First-principles data

Q: What does rev-vdW-DF2//r2SCAN+rVV10 give for the reaction PH2C(CH3)3(g) → PHC(CH3)3* + H* (dissociative adsorption) at two atoms of one trimer (bare As and bare As) on bare (111)B face of GaAs reconstructed with 2×2 periodicity (1.66 nm² surface cell) (remark: r2SCAN+rVV10 missed its lab check on barriers)?
A: The activation barrier relative to the adsorbed state is 2.11 eV, the ETS relative to separated reactants is 1.70 eV, the ΔE‡_rev is 1.65 eV and the overall energy barrier (largest rise from any state to a later one) is 2.11 eV.

Q: What does r2SCAN+rVV10 give for the reaction O-H* + O-TiBr3* → (O)2TiBr2* + HBr (later ligand exchange; following O-H* + TiBr4 → O-TiBr3* + HBr; the grafted Ti is bonded to one O and one OH of the surface) on anatase TiO2(001) with a terminal hydroxyl coverage of 4.7 OH/nm² (1.28 nm² surface cell) (remark: this method missed its lab check on barriers)?
A: The E_act is 0.50 eV and the reverse barrier from the adsorbed products is 0.30 eV.